Simulation summary

Crystal  Space group  Theory  Remark  Result
barium silver hafnium sulfide (BaAg$_2$HfS$_4$)  I222  DFT-PBEsol  -  hole mass (harmonic mean over directions) 0.348 m_e; shear modulus (Hill average) 13.18 GPa; Young's modulus (Hill average) 35.70 GPa; highest zone-centre vibration of the computed cell 354.4 cm⁻¹; Poisson's ratio (Hill average) 0.354; longitudinal speed of sound in a polycrystal 3.195 km/s
HgCd$_6$S$_6$Se  R3m  r2SCAN+rVV10  -  hole mass (harmonic mean over directions) 0.336 m_e
lanthanum lutetium bismuth oxide (La$_3$Lu$_3$Bi$_2$O$_6$)  Cm  DFT (r2SCAN)  -  hole mass (harmonic mean over directions) 0.325 m_e; highest zone-centre vibration of the computed cell 502.4 cm⁻¹; energy of mixing from La3BiO3 and Lu3BiO3 in the C2/m structure 38.85 meV/atom
Ba2ZrTiN4  P4mm  DFT-PBEsol  -  hole mass (harmonic mean over directions) 0.458 m_e; shear modulus (Hill average) 44.70 GPa; Young's modulus (Hill average) 118.1 GPa; elastic constant C11 178.0 GPa; elastic constant C12 122.7 GPa
HgSb2Te2Cl2  C2/m  DFT-PBEsol  doubtful: two programs disagree under PBEsol  hole mass (harmonic mean over directions) 0.344 m_e
cesium rubidium gold phosphide (CsRb$_2$Au$_3$P$_2$)  R$\bar{3}$m  MS0  -  hole mass (harmonic mean over directions) 0.716 m_e
CdNb2O6  C2/m  DFT-PBEsol  -  hole mass (harmonic mean over directions) 1.145 m_e; shear modulus (Hill average) 45.89 GPa; Young's modulus (Hill average) 121.1 GPa; Poisson's ratio (Hill average) 0.320; longitudinal speed of sound in a polycrystal 5.610 km/s
Rb3AlH6  Fm-3m  DFT (r2SCAN)  doubtful  hole mass (harmonic mean over directions) 1.988 m_e
MgCs$_2$I$_2$Cl$_2$  I4/mmm  EV93  doubtful  hole mass (harmonic mean over directions) 1.277 m_e
lead zirconium oxide (Pb$_4$Zr$_3$O$_{10}$)  I4/mmm  DFT (r2SCAN)  -  hole mass (harmonic mean over directions) 0.632 m_e
HgZn7S8  P3m1  TASK  -  hole mass (harmonic mean over directions) 0.713 m_e
Na2ZnSnSe4  I-42m  TASK  -  hole mass (harmonic mean over directions) 1.490 m_e
silver magnesium gallium sulfide (AgMg$_2$GaS$_4$)  I$\bar{4}$2m  r2SCAN+D4  -  hole mass (harmonic mean over directions) 1.960 m_e; highest zone-centre vibration of the computed cell 363.3 cm⁻¹
CuGe2As3  Cc  HISS  -  hole mass (harmonic mean over directions) 0.083 m_e
SrZnGa2O5  C2  DFT-PBEsol  doubtful  hole mass (harmonic mean over directions) 2.873 m_e
Be$_4$Mg$_2$S$_3$Se$_3$  P3m1  PBEsol+D3(BJ)  -  hole mass (harmonic mean over directions) 0.538 m_e